Simulation summary

atomic H adsorbed on bare anatase TiO2(001), θ = 0.78 nm⁻² | rev-vdW-DF2//r2SCAN+rVV10 (remark: not checked against measurements; a self-trapped state could be lower; the gap nearly closes, so it's sensitive to the cell and method; the real surface's reconstruction is left out) | adsorption energy (negative if bound) -2.90 eV | adsorption energy (against half a free H2 molecule) -0.47 eV
HCl adsorbed on amorphous HfO2 with 6.7 F per nm², coverage 0.84 per nm², intact | ωB97M-V//r2SCAN+rVV10 (remark: not checked against measurements; one small patch, and a learned potential made the glass; the surface is metastable, as it has a lower form; at best metastable, as a reacted form is lower in r2SCAN+rVV10) | adsorption energy (negative if bound) -0.59 eV
Mo(N(CH3)2)4 adsorbed on Mo(110) precovered with 11.4 O per nm², surface cell area 1.75 nm² | r2SCAN+rVV10//rev-vdW-DF2 (remark: the same calculation in rev-vdW-DF2 missed its lab check on clean surfaces; includes a transfer of charge that depends on the cell, and is probably overstated; an adsorbed state may be short-lived; it may split as it lands; the layer has a lower arrangement that the search missed) | adsorption energy (negative if bound) -2.45 eV
NO adsorbed on bare C54-TiSi2(001), coverage 0.64 per nm², intact | r2SCAN+rVV10 (remark: not checked against measurements; the thin slab distorts; the surface is metastable, as it has a lower form; at best metastable, as a reacted form is lower in r2SCAN+rVV10) | adsorption energy (negative if bound) -3.78 eV
SiH3Cl adsorbed on Si(100)-(2×1), with one H on each dimer atom, coverage 0.85 per nm², intact | rev-vdW-DF2//r2SCAN+rVV10 (remark: not checked against measurements) | adsorption energy (negative if bound) -0.27 eV
tBuCOOH adsorbed on bare monoclinic WO3(001), adsorbed without dissociation, 0.92/nm² | HSE06-D3//r2SCAN+rVV10 | adsorption energy (negative if bound) -1.34 eV
CH3CCH adsorbed on Sc/Si-terminated ScSi(010) (axes c < a < b) | optB88-vdW//rev-vdW-DF2 (remark: the same calculation in rev-vdW-DF2 missed its lab check) | adsorption energy (negative if bound) -1.80 eV | formation energy (against CH4(g) and H2(g)) 2.97 eV
(benzene)(1,3-cyclohexadiene)ruthenium adsorbed on bare Ru(0001), adsorbed without dissociation, 0.99/nm² | r2SCAN+rVV10 (remark: this method missed its lab check; partly dissociated, with a bond stretched by over 18%; at best metastable, as a reacted form is lower in r2SCAN+rVV10) | adsorption energy (negative if bound) -2.61 eV
AlH3(N(CH3)3) adsorbed on Al/Ni-terminated NiAl(110) precovered with 3.2 CH2CHCH2 per nm², surface cell area 0.94 nm² | rev-vdW-DF2 (remark: this method missed its lab check on clean surfaces) | adsorption energy (negative if bound) -1.50 eV | change in adsorption energy from the clean surface (positive if weaker) 0.44 eV
adsorbed NH3 on a bare β-Mo2N (001) surface, adsorbed without dissociation, 0.69/nm² | vdW-DF2 (remark: the same calculation in r2SCAN+rVV10 missed its lab check; the surface is metastable, as it has a lower form) | adsorption energy (negative if bound) -1.07 eV
octafluorocyclobutane adsorbed on amorphous SiO2 with 4.1 Si-CH3 per nm², adsorbed without dissociation, 0.69/nm² | r2SCAN+rVV10 (remark: not checked against measurements; one small patch, and a learned potential made the glass) | adsorption energy (negative if bound) -0.40 eV
CH3 adsorbed on hydroxylated α-Al2O3(0001) with 15.3 × 10¹⁴ bridging OH per cm², adsorbed without dissociation, 0.73/nm² | HSE06-D3//r2SCAN+rVV10 (remark: not checked against measurements) | adsorption energy (negative if bound) -0.23 eV
adsorbed SiO on the Mo–Si-terminated t-MoSi2(110) surface (t = tetragonal) | rev-vdW-DF2 (remark: this method missed its lab check) | adsorption energy (negative if bound) -2.40 eV | formation energy (against H2O(g), SiH4(g) and H2(g)) -1.09 eV
adsorbed BCl3 on Rh(111) | rev-vdW-DF2 (remark: this method missed its lab check) | adsorption energy (negative if bound) -1.41 eV | formation energy (against HCl(g), BH3(g) and H2(g)) -3.82 eV
aniline adsorbed on fluorinated bixbyite Y2O3(111), with 3.1 bridging F per nm², adsorbed without dissociation, 0.52/nm² | rev-vdW-DF2//r2SCAN+rVV10 (remark: not checked against measurements) | adsorption energy (negative if bound) -1.57 eV
NH2 adsorbed on the clean α-MoO3(010) surface, adsorbed without dissociation, 0.77/nm² | r2SCAN+rVV10 (remark: not checked against measurements) | adsorption energy (negative if bound) -1.06 eV
HCOOH on amorphous Si3N4 bearing NH2 and NH at 4.3 and 4.3 per nm², respectively, adsorbed without dissociation, 0.86/nm² | RPBE-D3//r2SCAN+rVV10 (remark: not checked against measurements; one small patch, and a learned potential made the glass; the surface is metastable, as it has a lower form) | adsorption energy (negative if bound) -0.92 eV
P(OEt)3 adsorbed on bare Cu(111), adsorbed without dissociation, 0.67/nm² | rev-vdW-DF2 (remark: the same calculation in r2SCAN+rVV10 missed its lab check) | adsorption energy (negative if bound) -1.68 eV
H2S adsorbate on a clean ZrN(100) substrate, adsorbed without dissociation, 0.73/nm² | vdW-DF2 (remark: the same calculation in r2SCAN+rVV10 missed its lab check; the program warned about an electronic state; at best metastable, as a reacted form is lower in r2SCAN+rVV10) | adsorption energy (negative if bound) -0.55 eV
C2H4/θ-CuAl2(001) (Al-terminated) | r2SCAN+rVV10//rev-vdW-DF2 (remark: the same calculation in rev-vdW-DF2 missed its lab check) | adsorption energy (negative if bound) -1.44 eV | formation energy (against CH4(g) and H2(g)) 1.18 eV
O2 adsorbed on Ir(211) | RPBE//rev-vdW-DF2 (remark: the same calculation in rev-vdW-DF2 missed its lab check) | adsorption energy (negative if bound) -1.97 eV | formation energy (against H2O(g) and H2(g)) 2.75 eV
F2/Ge(100)-(2×1)-Cl (one Cl bonded to each dimer atom), adsorbed without dissociation, 0.78/nm² | HSE06-D3//r2SCAN+rVV10 (remark: not checked against measurements; at best metastable, as a reacted form is lower in r2SCAN+rVV10) | adsorption energy (negative if bound) -0.03 eV
GaMe3 adsorbed on 4H-SiC(0001), with one H on each top Si atom, adsorbed without dissociation, 1.02/nm² | HSE06-D3//r2SCAN+rVV10 (remark: not checked against measurements) | adsorption energy (negative if bound) -0.50 eV
OH on bare C-type (bixbyite) In2O3(111), adsorbed without dissociation, 0.56/nm² | HSE06-D3//r2SCAN+rVV10 (remark: not checked against measurements) | adsorption energy (negative if bound) -1.57 eV